crystal & space group & case & method & remark & result & expt. \\
\hline
ordered Cs₀.₅Li₀.₅CuBr₂ & I222, orthorhombic & -0.5% axial strain in the [100] direction & r2SCAN meta-GGA & - & volume per atom 32.3 A^3/atom & - \\
Ca₃BBiO₃ & P6₃/mmc, hexagonal & - & HSE06 hybrid DFT & - & calculated E_gap 2.58 eV & - \\
Al4BNP4 & R3m & - & r2SCAN+SOC & - & E_form -0.55 eV/atom & - \\
ordered CdS₀.₆Se₀.₄ & I-4m2, tetragonal & uniaxial strain ∥ [001]: +2%, transverse dimensions constant & DFT (PBEsol) & - & strain energy E_s 2.214 meV/atom; uniaxial stress (tension positive) 1.354 GPa & - \\
Zr₃InB₄ & Pmmm, orthorhombic & - & vdW-DF-cx & - & average DOS within approximately ±0.2 eV of the Fermi level 0.332 states/eV per atom & - \\
CsSiO₆I & P312, trigonal & - & r2SCAN meta-GGA & - & effective mass of electrons 0.68 m0 & - \\
HfSnO4 & Cmmm & +1% biaxial strain in the (001) plane & SevenNet-0 (machine-learned potential) & - & volume per atom 12.8 A^3/atom & - \\
MnPd₅ & Cmmm, orthorhombic & - & DFT (PBEsol) & without LO-TO splitting & highest optical phonon frequency at Γ 224 1/cm & - \\
NbPS & Immm & - & optB88-vdW & without LO-TO splitting & highest optical phonon frequency at Γ 401 1/cm & - \\
K2NiF4-type calcium orthosilicate & - & (100) biaxial strain, ε_∥ = +2%, ε_⊥ = 0 & HSE06 hybrid DFT & - & min. optical phonon freq. at Γ (imag. as negative) 180.3 1/cm & - \\
VCu₃ & Fm-3m, cubic & - & AM05 & - & min. optical phonon freq. at Γ (imag. as negative) 183.5 1/cm & - \\
barium silicide & P6/mmm, hexagonal & +0.5% axial strain in the [11-20] direction & HSE06 hybrid DFT & - & calculated E_gap 0.00 eV & unstrained BaSi2 (Pnma): band gap 1.3 eV \\